Calculated properties

Calculations on a (010)-oriented surface of MgIn2 [#8] (6.7 Å thick layer) with DFT-PBEsol yield a surface energy of 0.57 J/m2.